DFT results

| Crystal | System | Theory | Remark | Smallest bond length d(Co–Co) [Å] | Maximum bond distance r_max(Co–Co) [Å] | Surface–adsorbate Co–Al bond length [Å] |
|---|---|---|---|---|---|---|
| bare Co(0001) | surface Co atom (bonded to 9 Co, and to Al of the adsorbate; level with the adsorbate-free surface's top heavy atom; one of 3 alike) beside reacted AlCl3 (split into AlCl (on Co) and 2 × Cl (on Co)), coverage 1.19 per nm² | r2SCAN+rVV10 | other products may be lower | 2.37 | 2.51 | 2.36 |